Simulation summary

Crystal & Symmetry & Case & Method & Remark & Result \\
\hline
InSbS$_2$Se & #11 & two-dimensional structure, 1L nanosheet & HSE06+D3 & - & average nearest-neighbor distance 2.460 Å; height difference Δz between the highest and lowest atoms 5.733 Å; length of lattice vector a 5.408 Å; b lattice parameter 8.144 Å \\
intermetallic CoMg$_2$In$_2$ & #123 & - & r2SCAN meta-GGA & - & average DOS within approximately ±0.4 eV of the Fermi level 0.449 states/eV per atom \\
stannite-type Cu$_2$CdSnTe$_4$ & - & Ti at the Cd position ($\mathrm{Ti_{Cd}}$), 1 in every 4 substituted & HSE06 hybrid DFT & doubtful & total magnetic moment per cell 0.250 μB; max. atomic spin moment m$_s$ 0.752 μB \\
indium gallium aluminum phosphide (In$_3$Ga$_2$Al$_3$P$_8$) & #8 & Hg at the Ga position ($\mathrm{Hg_{Ga}}$) (site 1 of 2), 1 in every 4 substituted & HSE06 hybrid DFT & doubtful: a missing or small moment may come from starting with too little spin, or none & computed largest energy gap near the Fermi level 1.694 eV; computed E$_{LUMO}$ − E$_{HOMO}$ 0.000 eV; total magnetic moment per cell 0.000 μB; max. atomic spin moment m$_s$ 0.000 μB \\
La3BiSe2 & P-3m1 & - & r²SCAN-L & - & average DOS within approximately ±0.2 eV of the Fermi level 0.519 states/eV per atom \\
In$_4$GaPSb$_4$ & #8 & neutral Sb vacancy ($\mathrm{V_{Sb}}$) (site 1 of 4), 30-atom supercell, referenced to the pure elements & HSE06 hybrid DFT & doubtful: it includes the strain energy of another functional's geometry & E$_{form}$ 2.9 eV \\
intermetallic SrNi$_4$Ga$_2$ & #140 & - & r²SCAN+rVV10 & - & formation energy from the elements -0.3 eV/atom \\
titanium tungsten nickel silicide (TiWNi$_2$Si$_2$) & #11 & - & SevenNet-0 (machine-learned potential) & - & volume per atom 13 Å³ per atom \\
intermetallic TiCo$_5$Al$_4$ & #123 & (101) face, film 8.4 angstroms in thickness & r2SCAN meta-GGA & doubtful & average DOS within approximately ±0.2 eV of the Fermi level 0.456 states/eV per atom; spin polarisation in the vicinity of the Fermi level 21.44 %; max. atomic spin moment m$_s$ 1.784 μB \\
HfNbCoSi2 & C2/m & - & BEEF-vdW & - & volume per atom 15 Å³ per atom \\
Ag$_2$GeSbS$_4$ & #31 & Se at the S position ($\mathrm{Se_{S}}$) (site 2 of 3), 1 in every 16 substituted & r2SCAN meta-GGA & doubtful: the cells may differ in a second way, such as a distortion that only some of them made, so their differences needn't come from the stated change & average DOS within approximately ±0.4 eV of the Fermi level 0.122 states/eV per atom \\
1T-titanium disulfide & - & Rh at the Ti position ($\mathrm{Rh_{Ti}}$), 1 in every 9 substituted & SevenNet-l3i5+D3(BJ) (machine-learned potential) & - & substitutional energy 3.4 eV \\